Calculated properties

## MgAl2HfO6 (magnesium aluminum hafnium oxide) (R3)
GGA-PBEsol results
V/N: 9.7 Å^3/atom

## AuS2Cl (C222_1), +1% strain applied along the [100] axis
r2SCAN+D3(BJ) results
remark: doubtful: two programs disagree under rev-vdW-DF2
effective mass of electrons: 0.82 m_0

## LaFCl2 (R3m), +1% strain applied along the [1-100] axis
PBEsol+D3 results
remark: doubtful: it relaxed to a cell whose proportions differ from the given one's by over 8%
computed bandgap: 3.97 eV

## InAl5P3Sb3 (P3m1), +0.8% (0001) biaxial strain
HSE06 hybrid DFT results
computed bandgap: 0.28 eV

## HgInPTe (R3m)
PET-OMat-S (machine-learned potential) results
G_Hill: 17.17 GPa
Hill-averaged Young's modulus: 45.31 GPa
elastic stiffness c11: 67.97 GPa
elastic stiffness c12: 24.98 GPa
elastic stiffness c13: 26.92 GPa
elastic stiffness c33: 85.92 GPa

## Y2MnPt4As3 (yttrium manganese platinum arsenide) (P-4m2), in the unit cell of Y2MnNi4As3
r2SCAN meta-GGA results
magnetization M: 0.34 Bohr magnetons per atom

## In2Si2O7 (C2/m), -1.5% (010) biaxial strain
DD-RSH-CAM results
computed bandgap: 6.68 eV

## TaGe (tantalum germanide) (P6_3/mmc)
TPSS results
remark: doubtful
average vF: 3.785 10⁵ m/s

## SbIn3S4Te2 (Cm)
PET-MAD-S 1.6 (machine-learned potential) results
G_Hill: 8.92 GPa
Hill-averaged Young's modulus: 22.95 GPa
ν_VRH: 0.286
speed of sound (longitudinal, polycrystalline): 2.622 km/s
transverse wave speed cT in a polycrystalline solid: 1.434 km/s
θD from elastic constants: 149.1 K

## C24H12B2N4S4 (P-1)
HSE06+D3(BJ) results
computed minimum direct band gap: 1.313 eV

## In4Al2P3As3 (P3m1)
PBEsol+D3(BJ) results
effective mass of electrons: 0.05 m_0

## La2PdCuSi4 (lanthanum palladium copper silicide) (Amm2)
MS-B86bl results
computed bandgap: 0.00 eV

## Ru-Ir-Co-Ni compound Ru2IrCo3Ni2 (Pmmm)
GGA-PBEsol results
magnetization M: 0.69 Bohr magnetons per atom

## Li2NbVS4 (P-6m2)
GGA-PBEsol results
remark: doubtful; without LO-TO splitting
highest phonon wavenumber at q = 0 (without LO–TO splitting): 460 1/cm

## Fe-Co-Pt-Ni compound Fe3Co2Pt6Ni (Amm2), at a pressure of 1.5 GPa
GGA-PBEsol results
d_max from Ni to its first coordination shell: 2.679 Å
volume change: -0.609 %

## MgCdZn4O6 (magnesium cadmium zinc oxide) (Cm)
GGA-PBEsol results
hole effective mass (harmonic mean over directions): 0.488 m_0

## Al-Mo compound AlMo5 (Cmmm), -1.5% (010) biaxial strain
r2SCAN meta-GGA results
V/N: 15.2 Å^3/atom

## Ta4SeS11 (Pm), -2% biaxial strain in the (010) plane
r2SCAN+D3(BJ) results
V/N: 18.2 Å^3/atom

## Hf-Nb-Rh compound Hf3NbRh12 (Im-3m), at a pressure of 4 GPa
r2SCAN meta-GGA results
unit-cell parameter a: 7.763 Å
theoretical density: 13.23 g/cm^3
average nearest-neighbor distance ⟨dNN⟩: 2.730 Å
minimum first-shell coordination distance d_min of Rh: 2.727 Å
d_max from Rh to its first coordination shell: 2.763 Å
volume change: -1.535 %

## Fe-Co-Pt compound FeCoPt5 (R3m), +0.5% strain applied along the [0001] axis
SevenNet-l3i5 (machine-learned potential) results
V/N: 14.5 Å^3/atom

## CdHgS2 (P4/mmm)
HSE06 hybrid DFT results
density of electronic states g(E) within roughly 0.2 eV on either side of the Fermi level: 0.144 states/eV per atom

## W-Ti-Al compound WTi2Al3 (Amm2), +1.2% strain applied along the [001] axis
PET-OMat-S (machine-learned potential) results
V/N: 15.9 Å^3/atom

## Al5AgSeS7 (R3m)
HSE06 hybrid DFT results
heat of formation: -1.05 eV/atom

## TiFeCoGe (F-43m)
WC results
magnetization M: 0.25 Bohr magnetons per atom